DFT results

HfSnC2 [P3m1] was studied in WC (remark: doubtful: it includes the strain energy of another functional's geometry), where its formation energy equals 0.21 eV per atom.